Relaxed structures from a DFT study of an O vacancy near the interface of orthorhombic Hf0.5Zr0.5O2(100) on amorphous Al2O3

They can include metastable forms and reference structures, such as a clean host or a free molecule. Learned potentials proposed many of the starting structures, and made any amorphous part.

A periodic cell (Al54Hf25O180Zr25, charge -2), relaxed in r2SCAN:
284
Lattice="11.3069 0 0 0.0483 11.343 0 0 0 24.4208" pbc="T T T"
O 6.177 1.611 0.1
O 7.118 3.981 0.065
O 3.63 8.182 0.098
O 7.544 8.677 0.098
O 4.487 10.791 0.087
O 1.389 3.429 0.15
O 4.69 4.481 0.215
O 8.638 6.118 0.175
O 8.926 2.173 0.442
O 10.073 10.097 0.369
O 11.135 6.478 0.498
O 1.815 11.013 0.524
Zr 6.382 11.134 1.026
Zr 4.147 6.396 1.063
Zr 1.903 1.685 1.152
Zr 8.872 4.256 1.178
Zr 11.104 8.345 1.239
Hf 1.089 5.091 1.424
Hf 5.546 3.049 1.476
Hf 7.558 7.222 1.521
Hf 3.278 9.735 1.468
Hf 9.852 0.629 1.555
O 3.753 1.831 1.857
O 1.572 8.556 2.026
O 8.163 10.963 1.972
O 10.67 4.024 2.06
O 5.943 6.15 2.215
O 9.458 7.923 2.411
O 5.14 10.154 2.429
O 0.399 1.143 2.478
O 7.311 3.402 2.547
O 2.798 5.676 2.511
O 5.996 1.232 2.721
O 1.673 3.44 2.736
O 3.89 7.993 2.724
O 8.372 5.668 2.806
O 10.599 10.296 2.841
O 0.375 6.392 3.099
O 7.128 8.527 3.124
O 2.678 10.803 3.142
O 9.383 1.77 3.201
O 4.866 3.957 3.21
Zr 8.857 9.649 3.728
Zr 4.172 0.771 3.846
Zr 11.233 2.853 3.786
Zr 2.124 7.444 3.781
Zr 6.573 5.134 3.891
Hf 7.538 1.807 4.061
Hf 9.899 6.318 4.091
Hf 5.34 8.708 4.07
Hf 0.857 10.982 4.108
Hf 3.099 4.069 4.163
O 0.941 8.863 4.627
O 7.723 11.082 4.617
O 10.02 4.301 4.664
O 5.474 6.666 4.686
O 6.917 3.499 5.146
O 2.412 5.836 5.137
O 9.218 8.059 5.09
O 4.682 10.406 5.148
O 11.3 1.281 5.216
O 5.821 1.253 5.382
O 1.335 3.563 5.366
O 8.089 5.796 5.397
O 3.556 8.149 5.363
O 10.346 10.345 5.427
O 4.424 4.421 5.817
O 11.133 6.548 5.818
O 6.626 8.845 5.819
O 2.092 11.046 5.846
O 8.77 1.974 5.858
Zr 1.977 1.752 6.242
Zr 8.728 4.023 6.407
Zr 4.235 6.414 6.393
Zr 11.026 8.621 6.375
Zr 6.518 10.892 6.392
Hf 9.989 0.603 6.74
Hf 5.369 2.824 6.662
Hf 0.982 5.133 6.729
Hf 7.77 7.407 6.705
Hf 3.287 9.692 6.754
O 3.773 1.62 7.315
O 10.582 3.968 7.294
O 6.083 6.282 7.266
O 1.553 8.549 7.282
O 8.323 10.787 7.327
O 7.214 3.399 7.744
O 2.747 5.672 7.719
O 0.466 1.096 7.793
O 9.53 7.932 7.762
O 5.075 10.177 7.832
O 6.148 1.132 8.043
O 8.45 5.645 7.997
O 3.911 7.96 8.013
O 10.669 10.178 8.027
O 1.609 3.426 8.053
O 9.392 1.778 8.489
O 4.865 3.949 8.471
O 0.379 6.277 8.46
O 7.179 8.484 8.476
O 2.7 10.747 8.536
Zr 4.391 0.569 9.048
Zr 11.134 2.849 9.029
Zr 6.605 5.13 8.982
Zr 2.123 7.385 9.007
Zr 8.855 9.698 9.07
Hf 9.878 6.377 9.338
Hf 0.827 10.841 9.285
Hf 7.585 1.858 9.385
Hf 3.083 4.009 9.354
Hf 5.396 8.568 9.407
O 5.358 6.52 9.834
O 3.186 1.963 9.944
O 0.933 8.808 9.914
O 10.071 4.357 10.003
O 7.718 11.171 9.969
O 2.433 5.726 10.259
O 0.17 1.185 10.361
O 6.997 3.574 10.364
O 9.309 8.097 10.422
O 4.753 10.314 10.545
O 8.052 5.876 10.551
O 10.303 10.429 10.626
O 5.734 1.342 10.715
O 1.308 3.469 10.731
O 3.523 8.058 10.682
O 6.797 8.887 11.024
O 8.872 2.016 11.182
O 4.359 4.229 11.237
O 11.127 6.605 11.19
O 2.118 10.91 11.212
Zr 1.893 1.552 11.541
Zr 8.636 4.155 11.644
Zr 4.11 6.269 11.643
Zr 11.072 8.754 11.636
Zr 6.543 10.864 11.693
Hf 0.81 5.054 11.884
Hf 7.894 7.407 11.96
Hf 10.032 0.625 12.149
Hf 3.41 9.543 12.116
Hf 5.351 2.737 12.196
O 5.916 6.836 12.353
O 10.466 4.119 12.667
O 2.353 5.929 12.75
O 8.46 10.683 12.701
O 3.439 1.973 12.778
O 1.514 8.537 12.802
O 0.405 1.636 12.962
O 7.094 3.405 12.982
O 8.343 5.709 13.115
O 9.688 8.085 13.133
O 11.122 10.359 13.113
O 6.123 0.92 13.208
O 5.219 9.792 13.225
O 3.826 7.707 13.456
O 7.402 8.259 13.837
O 9.434 1.976 13.917
O 1.378 3.876 13.927
Al 5.643 7.813 13.898
O 2.878 10.453 13.906
Al 10.976 2.976 13.955
O 4.416 3.814 14.149
Al 2.114 7.173 14.054
Al 8.692 9.512 14.066
Al 2.903 2.904 14.196
Al 1.207 9.924 14.185
Al 7.925 2.732 14.361
O 0.316 6.375 14.489
Al 10.18 7.355 14.739
Al 6.41 0.328 14.831
Al 7.697 5.734 14.755
O 5.948 6.085 14.808
Al 4.23 9.954 15.003
Al 4.485 5.186 15.206
O 1.588 8.437 15.299
O 7.79 10.549 15.255
O 8.113 4.135 15.435
Al 0.973 4.963 15.41
O 2.767 5.833 15.374
O 10.044 9.052 15.403
O 7.007 1.81 15.49
O 5.281 8.523 15.509
O 2.353 2.112 15.57
O 10.819 3.86 15.608
O 0.778 10.985 15.632
O 8.923 6.61 15.745
O 5.076 11.332 15.807
Al 1.638 0.915 16.514
O 3.254 9.945 16.528
Al 11.023 9.966 16.582
Al 9.386 3.964 16.683
Al 8.216 10.298 16.95
O 4.451 4.898 16.961
Al 6.12 8.15 17.016
Al 2.222 8.655 16.952
Al 7.332 1.986 17.183
O 1.173 5.239 17.231
O 9.079 2.31 17.315
O 7.858 8.629 17.335
O 6.654 6.459 17.444
O 9.815 10.888 17.433
Al 2.929 5.681 17.47
Al 4.344 11.017 17.492
O 7.289 0.288 17.733
Al 8.567 6.885 17.671
O 0.444 1.379 17.761
O 3.108 7.4 17.773
O 0.733 9.193 17.816
O 2.781 0.644 17.854
O 6.449 3.226 17.881
Al 5.942 4.86 17.919
O 5.356 9.438 17.939
O 9.017 5.084 17.996
O 10.339 7.178 18.248
Al 10.086 1.161 18.275
Al 0.219 5.875 18.592
O 5.059 0.331 19.002
Al 1.634 1.107 19.169
O 3.12 5.368 19.298
Al 0.048 8.36 19.305
Al 6.89 0.132 19.448
O 1.224 7.024 19.479
Al 5.017 9.239 19.628
O 1.685 2.87 19.727
O 5.86 4.945 19.684
O 7.998 6.817 19.722
O 10.213 2.163 19.786
O 10.868 4.774 19.794
Al 3.067 7.261 19.766
O 3.234 9.225 19.84
O 8.826 0.219 19.93
O 5.011 7.496 19.863
Al 9.053 5.161 19.974
O 0.524 11.204 19.97
O 9.829 8.924 20.133
Al 3.062 3.903 20.241
O 4.455 2.849 20.338
O 8.12 3.729 20.313
Al 6.32 6.468 20.347
Al 4.429 1.094 20.45
O 6.832 1.646 20.351
Al 0.103 3.237 20.42
O 6.434 10.053 20.36
O 2.75 0.568 20.504
Al 6.281 3.391 20.507
Al 8.613 2.013 20.629
Al 2.061 10.259 20.749
Al 10.255 10.61 20.661
O 0.827 8.96 20.967
Al 8.919 7.716 21.164
O 9.321 6.005 21.584
O 3.043 7.195 21.789
O 2.519 4.32 21.924
O 4.995 0.313 21.959
O 7.737 8.719 22.03
O 0.234 2.778 22.119
O 6.422 6.259 22.079
Al 6.324 10.325 22.123
O 6.256 3.512 22.306
O 8.755 2.072 22.386
O 0.473 6.374 22.428
Al 0.278 8.132 22.413
O 2.792 10.118 22.411
O 10.295 10.606 22.405
O 5.301 8.907 22.539
Al 2.134 5.926 22.642
Al 3.599 8.572 22.806
Al 1.805 3.007 22.919
O 9.871 8.015 22.883
Al 3.642 0.161 23.121
Al 6.595 7.79 23.118
Al 10.066 6.009 23.319
O 2.747 1.63 23.382
Al 10.192 2.482 23.414
Al 6.055 4.98 23.423
Al 8.835 9.606 23.422
O 7.441 10.892 23.385
Al 7.339 2.484 23.455
O 10.039 4.229 23.774
O 0.821 8.969 23.82
Al 0.251 10.707 23.833
O 11.137 1.125 24.237
O 5.927 6.69 24.33
O 2.424 5.848 24.36

A periodic cell (Al54Hf25O180Zr25, charge -2), relaxed in r2SCAN:
284
Lattice="11.3069 0 0 0.0483 11.343 0 0 0 24.4208" pbc="T T T"
O 6.185 1.603 0.076
O 7.118 3.978 0.06
O 3.616 8.185 0.111
O 7.554 8.659 0.117
O 4.498 10.761 0.08
O 1.393 3.419 0.153
O 4.683 4.48 0.195
O 8.635 6.109 0.202
O 10.084 10.081 0.382
O 8.933 2.167 0.457
O 11.141 6.469 0.499
O 1.818 11.004 0.517
Zr 6.406 11.131 0.982
Zr 4.128 6.389 1.065
Zr 1.913 1.678 1.152
Zr 8.854 4.253 1.208
Zr 11.095 8.319 1.259
Hf 1.1 5.086 1.43
Hf 5.549 3.055 1.453
Hf 7.514 7.177 1.548
Hf 3.255 9.746 1.471
Hf 9.87 0.621 1.554
O 3.786 1.768 1.791
O 8.173 10.961 1.958
O 10.673 4.045 2.061
O 1.56 8.592 2.059
O 5.882 6.068 2.25
O 9.432 7.921 2.418
O 0.424 1.142 2.495
O 7.289 3.406 2.548
O 2.777 5.734 2.497
O 5.083 10.261 2.47
O 6.059 1.22 2.682
O 3.893 8.039 2.734
O 1.693 3.437 2.755
O 8.325 5.667 2.83
O 10.577 10.293 2.858
O 0.357 6.415 3.095
O 7.082 8.575 3.068
O 2.657 10.908 3.135
O 9.401 1.786 3.184
O 4.799 3.801 3.214
Zr 4.319 0.705 3.742
Zr 8.821 9.648 3.719
Zr 11.211 2.884 3.776
Zr 2.128 7.418 3.782
Zr 6.422 5.099 3.996
Hf 7.576 1.834 4.053
Hf 9.86 6.314 4.083
Hf 5.337 8.752 4.088
Hf 0.833 10.929 4.118
Hf 3.092 3.958 4.296
O 9.974 4.306 4.645
O 0.931 8.854 4.623
O 7.706 11.11 4.608
O 5.532 6.799 4.701
O 9.203 8.061 5.08
O 0.082 1.264 5.168
O 6.998 3.467 5.153
O 2.449 5.798 5.168
O 4.677 10.438 5.154
O 5.766 1.305 5.316
O 1.203 3.57 5.344
O 8.054 5.801 5.423
O 3.539 8.174 5.366
O 10.344 10.344 5.43
O 4.768 4.595 5.612
O 8.828 1.965 5.842
O 11.136 6.542 5.809
O 6.656 8.913 5.818
O 2.074 11.062 5.839
Zr 2.013 1.83 6.325
Zr 8.718 4.034 6.414
Zr 4.252 6.461 6.383
Zr 11.025 8.607 6.377
Zr 6.521 10.944 6.398
Hf 5.237 2.84 6.629
Hf 10.019 0.604 6.729
Hf 0.998 5.132 6.731
Hf 7.764 7.432 6.7
Hf 3.267 9.736 6.76
O 3.784 1.47 7.292
O 10.579 3.982 7.307
O 6.078 6.352 7.304
O 1.55 8.553 7.276
O 8.332 10.811 7.317
O 2.782 5.668 7.719
O 0.474 1.109 7.794
O 7.245 3.419 7.785
O 9.532 7.944 7.755
O 5.091 10.178 7.829
O 6.151 1.151 8.015
O 1.609 3.413 8.047
O 8.447 5.674 8
O 3.908 7.98 8.015
O 10.675 10.185 8.027
O 4.844 3.947 8.408
O 9.399 1.768 8.49
O 0.39 6.286 8.456
O 7.193 8.51 8.482
O 2.698 10.719 8.559
Zr 11.114 2.857 9.031
Zr 6.619 5.137 8.969
Zr 2.131 7.401 9.004
Zr 4.408 0.549 9.06
Zr 8.857 9.717 9.065
Hf 3.081 4.03 9.348
Hf 9.883 6.389 9.332
Hf 0.824 10.846 9.29
Hf 7.578 1.883 9.368
Hf 5.404 8.564 9.398
O 5.351 6.515 9.837
O 3.184 1.966 9.91
O 0.935 8.814 9.917
O 10.065 4.37 10.002
O 7.717 11.186 9.958
O 2.424 5.741 10.257
O 0.173 1.193 10.363
O 6.962 3.582 10.388
O 9.314 8.107 10.418
O 8.051 5.883 10.546
O 4.764 10.308 10.545
O 10.307 10.438 10.627
O 5.739 1.343 10.703
O 1.312 3.482 10.719
O 3.525 8.064 10.685
O 6.805 8.893 11.026
O 8.877 2.035 11.174
O 4.349 4.234 11.21
O 11.125 6.613 11.191
O 2.128 10.922 11.217
Zr 1.906 1.567 11.528
Zr 8.638 4.165 11.645
Zr 4.115 6.276 11.64
Zr 11.075 8.763 11.638
Zr 6.556 10.87 11.688
Hf 0.816 5.066 11.878
Hf 7.901 7.416 11.957
Hf 10.042 0.64 12.141
Hf 3.416 9.551 12.116
Hf 5.375 2.757 12.168
O 5.922 6.841 12.352
O 10.472 4.129 12.662
O 2.357 5.937 12.749
O 8.467 10.692 12.697
O 3.456 1.992 12.755
O 1.518 8.546 12.803
O 0.415 1.648 12.953
O 7.103 3.418 12.986
O 8.351 5.72 13.113
O 9.695 8.095 13.137
O 11.125 10.371 13.115
O 6.136 0.935 13.2
O 5.227 9.803 13.227
O 3.832 7.716 13.458
O 7.41 8.268 13.836
O 9.441 1.986 13.914
Al 10.983 2.986 13.949
O 1.387 3.88 13.929
Al 5.65 7.821 13.895
O 2.885 10.459 13.908
O 4.424 3.837 14.13
Al 2.119 7.181 14.053
Al 8.7 9.522 14.064
Al 2.92 2.914 14.179
Al 1.212 9.932 14.184
Al 7.929 2.736 14.362
O 0.322 6.383 14.489
Al 10.187 7.365 14.743
Al 6.415 0.335 14.823
Al 7.702 5.745 14.751
O 5.956 6.098 14.809
Al 4.239 9.957 15.001
Al 4.493 5.197 15.202
O 1.591 8.443 15.3
O 7.801 10.561 15.256
O 8.111 4.145 15.429
Al 0.98 4.97 15.408
O 2.772 5.839 15.376
O 10.049 9.061 15.411
O 7.011 1.814 15.494
O 5.291 8.529 15.507
O 2.39 2.103 15.552
O 10.822 3.872 15.602
O 0.788 10.99 15.635
O 8.932 6.612 15.746
O 5.088 11.331 15.808
Al 1.672 0.915 16.502
O 3.262 9.944 16.528
Al 11.036 9.97 16.587
Al 9.387 3.985 16.67
O 4.461 4.903 16.958
Al 6.133 8.153 17.011
Al 2.229 8.654 16.953
Al 8.23 10.307 16.951
Al 7.337 1.988 17.188
O 1.178 5.236 17.232
O 9.088 2.324 17.289
O 7.871 8.636 17.337
O 6.664 6.464 17.444
O 9.831 10.905 17.441
Al 2.935 5.677 17.47
Al 4.358 11.012 17.492
O 7.31 0.293 17.748
O 0.477 1.398 17.744
Al 8.572 6.888 17.676
O 3.107 7.396 17.777
O 0.738 9.187 17.82
O 2.8 0.643 17.852
O 6.456 3.229 17.89
Al 5.951 4.865 17.92
O 5.361 9.43 17.937
O 9.011 5.085 17.998
Al 10.121 1.196 18.22
O 10.344 7.169 18.256
Al 0.222 5.864 18.598
O 5.07 0.316 19.004
Al 1.65 1.096 19.168
O 3.122 5.356 19.297
Al 0.054 8.351 19.313
Al 6.903 0.113 19.465
O 1.225 7.011 19.487
Al 5.011 9.23 19.623
O 1.68 2.856 19.733
O 5.87 4.947 19.688
O 7.995 6.814 19.733
O 10.204 2.126 19.771
O 10.862 4.752 19.79
Al 3.067 7.252 19.769
O 3.23 9.215 19.837
O 5.006 7.488 19.869
O 8.785 0.181 20.006
Al 9.049 5.149 19.978
O 0.53 11.196 19.969
O 9.835 8.912 20.142
Al 3.058 3.891 20.24
O 4.455 2.843 20.334
O 8.128 3.708 20.309
O 6.817 1.639 20.355
Al 0.09 3.211 20.416
Al 6.318 6.469 20.362
O 6.426 10.029 20.362
O 2.763 0.556 20.502
Al 4.445 1.086 20.451
Al 6.284 3.385 20.496
Al 8.606 1.983 20.634
Al 10.253 10.602 20.67
Al 2.062 10.252 20.751
O 0.832 8.95 20.976
Al 8.919 7.707 21.171
O 9.313 5.992 21.591
O 3.044 7.186 21.794
O 2.513 4.308 21.921
O 5.004 0.298 21.962
O 7.738 8.712 22.042
O 0.223 2.766 22.12
O 6.409 6.261 22.098
Al 6.33 10.3 22.122
O 6.258 3.517 22.297
O 8.756 2.064 22.391
O 0.468 6.363 22.427
Al 0.278 8.122 22.422
O 2.793 10.109 22.413
O 10.31 10.586 22.416
Al 2.128 5.914 22.636
O 5.303 8.891 22.557
Al 3.598 8.563 22.814
Al 1.8 2.994 22.917
O 9.869 8 22.893
Al 3.649 0.149 23.121
Al 6.602 7.786 23.144
Al 10.061 5.996 23.33
O 2.745 1.616 23.372
Al 7.34 2.493 23.439
Al 10.188 2.478 23.427
Al 6.051 4.977 23.421
Al 8.841 9.582 23.44
O 7.443 10.872 23.394
O 10.029 4.222 23.786
O 0.823 8.948 23.836
Al 0.256 10.688 23.837
O 11.139 1.113 24.243
O 2.423 5.835 24.352
O 5.942 6.69 24.368

A periodic cell (Al54Hf25O180Zr25, charge -1, net moment 1 μB), relaxed in r2SCAN:
284
Lattice="11.3069 0 0 0.0483 11.343 0 0 0 24.4208" pbc="T T T"
O 6.187 1.607 0.099
O 7.119 3.976 0.058
O 3.628 8.188 0.105
O 7.538 8.691 0.107
O 4.485 10.795 0.092
O 1.393 3.422 0.155
O 4.697 4.485 0.222
O 8.637 6.124 0.164
O 10.08 10.095 0.376
O 8.95 2.176 0.462
O 11.139 6.465 0.506
O 1.813 11.003 0.527
Zr 6.403 11.118 0.99
Zr 1.909 1.67 1.143
Zr 4.151 6.398 1.057
Zr 8.876 4.259 1.16
Zr 11.109 8.337 1.23
Hf 1.089 5.083 1.419
Hf 5.551 3.05 1.472
Hf 7.564 7.227 1.512
Hf 3.271 9.741 1.468
Hf 9.867 0.627 1.554
O 3.765 1.833 1.855
O 1.565 8.576 2.042
O 8.171 10.964 1.971
O 10.671 4.024 2.06
O 5.948 6.172 2.219
O 9.46 7.927 2.416
O 5.123 10.183 2.445
O 0.417 1.145 2.496
O 2.802 5.658 2.515
O 7.319 3.41 2.552
O 6.029 1.23 2.715
O 3.882 7.998 2.728
O 1.663 3.409 2.764
O 8.384 5.672 2.796
O 10.594 10.293 2.851
O 0.381 6.392 3.098
O 7.121 8.537 3.12
O 2.666 10.871 3.137
O 9.393 1.773 3.207
O 4.885 3.97 3.21
Zr 8.84 9.658 3.724
Zr 4.26 0.732 3.796
Zr 11.196 2.877 3.784
Zr 2.123 7.439 3.784
Zr 6.595 5.14 3.872
Hf 7.55 1.826 4.065
Hf 3.1 4.083 4.131
Hf 9.899 6.348 4.084
Hf 5.337 8.69 4.075
Hf 0.837 10.945 4.11
O 0.939 8.862 4.63
O 7.725 11.102 4.622
O 10.023 4.319 4.661
O 5.46 6.64 4.692
O 2.411 5.834 5.135
O 9.22 8.077 5.092
O 4.684 10.404 5.14
O 0.049 1.28 5.182
O 6.923 3.518 5.164
O 5.811 1.274 5.375
O 1.359 3.54 5.378
O 8.1 5.813 5.388
O 3.558 8.141 5.369
O 10.354 10.354 5.43
O 8.797 1.997 5.846
O 4.365 4.351 5.836
O 11.134 6.552 5.816
O 6.626 8.847 5.813
O 2.075 11.047 5.851
Zr 1.963 1.757 6.339
Zr 8.741 4.052 6.414
Zr 4.232 6.392 6.399
Zr 11.021 8.624 6.39
Zr 6.514 10.895 6.392
Hf 9.983 0.608 6.73
Hf 5.44 2.853 6.695
Hf 0.985 5.131 6.722
Hf 7.77 7.412 6.709
Hf 3.279 9.691 6.75
O 3.792 1.647 7.27
O 10.592 3.966 7.287
O 6.086 6.26 7.254
O 1.551 8.555 7.285
O 8.322 10.797 7.319
O 2.747 5.66 7.721
O 0.455 1.097 7.772
O 7.237 3.403 7.753
O 9.53 7.936 7.764
O 5.069 10.183 7.823
O 6.151 1.141 8.039
O 8.456 5.652 7.994
O 3.912 7.955 8.007
O 10.662 10.184 8.03
O 1.614 3.406 8.052
O 9.396 1.774 8.486
O 4.883 3.951 8.481
O 0.383 6.274 8.454
O 7.175 8.487 8.467
O 2.696 10.776 8.518
Zr 4.396 0.572 9.048
Zr 11.126 2.855 9.043
Zr 6.617 5.143 9
Zr 2.126 7.382 9.01
Zr 8.852 9.703 9.078
Hf 9.887 6.383 9.345
Hf 0.827 10.832 9.292
Hf 7.597 1.856 9.402
Hf 3.092 4.012 9.358
Hf 5.395 8.573 9.408
O 5.365 6.526 9.828
O 3.187 1.962 9.925
O 0.937 8.809 9.913
O 10.069 4.36 9.995
O 7.718 11.174 9.969
O 0.181 1.187 10.342
O 2.438 5.729 10.258
O 7.004 3.579 10.366
O 9.312 8.104 10.422
O 8.06 5.883 10.55
O 4.752 10.324 10.53
O 10.307 10.432 10.63
O 5.736 1.346 10.715
O 1.313 3.474 10.729
O 3.528 8.061 10.676
O 6.799 8.893 11.014
O 8.881 2.018 11.176
O 4.362 4.231 11.228
O 11.13 6.606 11.187
O 2.117 10.912 11.202
Zr 1.894 1.554 11.539
Zr 4.113 6.273 11.645
Zr 11.075 8.758 11.645
Zr 8.637 4.163 11.653
Zr 6.537 10.867 11.701
Hf 0.816 5.057 11.89
Hf 7.896 7.417 11.963
Hf 3.407 9.545 12.117
Hf 10.029 0.624 12.16
Hf 5.355 2.744 12.202
O 5.92 6.842 12.347
O 10.467 4.121 12.662
O 2.359 5.933 12.748
O 8.46 10.686 12.704
O 3.442 1.978 12.766
O 1.518 8.541 12.798
O 0.406 1.639 12.954
O 7.103 3.406 12.981
O 8.341 5.717 13.112
O 9.692 8.091 13.137
O 11.126 10.363 13.116
O 6.126 0.926 13.212
O 5.219 9.798 13.207
O 3.829 7.712 13.45
O 7.403 8.267 13.835
O 9.436 1.979 13.915
O 1.381 3.878 13.921
Al 5.644 7.814 13.896
O 2.881 10.458 13.903
Al 10.979 2.981 13.954
O 4.423 3.821 14.134
Al 2.119 7.174 14.056
Al 8.693 9.517 14.075
Al 2.91 2.911 14.187
Al 1.21 9.929 14.192
Al 7.928 2.737 14.367
O 0.323 6.379 14.482
Al 10.191 7.364 14.747
Al 6.415 0.338 14.838
Al 7.699 5.747 14.755
O 5.948 6.093 14.801
Al 4.231 9.96 15.005
Al 4.489 5.188 15.203
O 1.592 8.44 15.297
O 7.797 10.56 15.262
O 8.111 4.147 15.428
Al 0.979 4.967 15.409
O 2.771 5.833 15.367
O 10.049 9.062 15.408
O 7.006 1.821 15.497
O 5.285 8.532 15.501
O 2.37 2.112 15.559
O 10.82 3.87 15.6
O 0.784 10.991 15.636
O 8.931 6.615 15.744
O 5.08 11.334 15.807
Al 1.664 0.916 16.509
O 3.254 9.949 16.526
Al 11.03 9.975 16.589
Al 9.386 3.988 16.672
O 4.456 4.899 16.956
Al 6.127 8.156 17.009
Al 2.226 8.655 16.953
Al 8.224 10.309 16.958
Al 7.335 1.993 17.191
O 1.177 5.239 17.23
O 9.085 2.328 17.29
O 7.866 8.638 17.335
O 6.658 6.466 17.436
O 9.826 10.908 17.444
Al 2.934 5.677 17.473
Al 4.352 11.016 17.493
O 7.305 0.298 17.748
O 0.472 1.401 17.749
Al 8.569 6.893 17.677
O 3.108 7.398 17.773
O 0.736 9.191 17.818
O 2.795 0.646 17.856
O 6.454 3.231 17.895
Al 5.947 4.867 17.916
O 5.357 9.436 17.932
O 9.005 5.089 17.996
Al 10.116 1.2 18.223
O 10.343 7.172 18.253
Al 0.224 5.869 18.597
O 5.067 0.319 19.004
Al 1.648 1.105 19.171
O 3.12 5.364 19.299
Al 0.053 8.356 19.308
Al 6.9 0.121 19.463
O 1.225 7.017 19.487
Al 5.01 9.239 19.619
O 1.68 2.863 19.736
O 5.865 4.952 19.681
O 7.995 6.824 19.72
O 10.199 2.132 19.774
O 10.862 4.755 19.785
Al 3.068 7.259 19.765
O 3.23 9.222 19.837
O 5.004 7.497 19.866
O 8.781 0.19 20.003
Al 9.049 5.153 19.967
O 0.531 11.205 19.973
O 9.835 8.922 20.136
Al 3.057 3.899 20.242
O 4.452 2.851 20.332
O 8.124 3.717 20.315
Al 6.318 6.475 20.345
Al 4.445 1.096 20.447
O 6.813 1.645 20.356
Al 0.089 3.216 20.413
O 6.425 10.036 20.36
O 2.763 0.566 20.509
Al 6.279 3.393 20.49
Al 8.601 1.991 20.634
Al 2.062 10.26 20.748
Al 10.252 10.612 20.662
O 0.833 8.958 20.97
Al 8.918 7.716 21.155
O 9.323 6.005 21.575
O 3.045 7.191 21.797
O 2.517 4.314 21.93
O 5.005 0.314 21.964
O 7.745 8.723 22.038
O 0.223 2.767 22.117
O 6.427 6.265 22.078
Al 6.329 10.318 22.117
O 6.245 3.521 22.296
O 8.746 2.071 22.395
O 0.474 6.369 22.434
Al 0.281 8.129 22.41
O 2.792 10.116 22.415
O 10.304 10.597 22.41
Al 2.135 5.92 22.643
O 5.303 8.909 22.553
Al 3.6 8.57 22.806
Al 1.799 2.998 22.915
O 9.874 8.009 22.892
Al 3.647 0.159 23.112
Al 6.597 7.792 23.117
Al 10.068 6.01 23.304
O 2.742 1.622 23.387
Al 7.316 2.49 23.427
Al 10.188 2.476 23.417
Al 6.057 4.985 23.414
Al 8.845 9.605 23.416
O 7.441 10.891 23.388
O 10.042 4.229 23.772
O 0.824 8.958 23.825
Al 0.255 10.699 23.828
O 11.146 1.119 24.241
O 5.927 6.691 24.33
O 2.426 5.847 24.366
